InAl3As2Bi2 (space group #156), lattice fixed to that of InAl3As2Sb2 | rMS-RPBEl | DOS within ~0.2 eV of E_F: 0.114 states/eV per atom
Ga2Al2N3P (space group #160) | PET-MAD-S 1.6 (machine-learned potential) | lowest zone-centre optic mode frequency (negative when imaginary): 87.88 cm^-1